First-principles data

1. ScHfTaO6 (scandium hafnium tantalum oxide) (P4_2nm, tetragonal), point defect V_Ta^×, relative to the pure elements, supercell of 36 atoms: PBEsol defect formation energy 18.27 eV
2. Sc3Pd2In3 intermetallic (P-62m, hexagonal), (10-10) face, slab thickness = 19.2 Å: PET-MAD-S 1.6 (machine-learned potential) surface energy σ 1.56 J m⁻²
3. Y3Ag2Al intermetallic (P-3m1, trigonal), (10-10) face, slab thickness = 8.7 Å: r2SCAN+SOC density of states within about 0.2 eV of the Fermi energy 0.737 states/eV per atom
4. Mg4ScSe5 (magnesium scandium selenide) (I4/mmm, tetragonal): rev-vdW-DF2 density of states within about 0.2 eV of the Fermi energy 0.256 states/eV per atom
5. Hf2NbSb (hafnium niobium antimonide) (P4/mmm, tetragonal), point defect Ta_Nb, 1/8 substitution: PBEsol energy of substitution 0.19 eV
6. Mg2Rh3Ge2 (magnesium rhodium germanide) (R-3m, rhombohedral), (10-11) face, slab thickness = 3.6 Å: WC (remark: doubtful: it includes the strain energy of another functional's geometry) surface energy σ 1.74 J m⁻²
7. PH4Br (P4/nmm, tetragonal), point defect H_i^×, supercell size: 48 atoms: SCAN+rVV10 total spin moment ms of the cell 0.999 μ_B
8. MgAl2Se4, sheet: HSE06 electron affinity χ 3.29 eV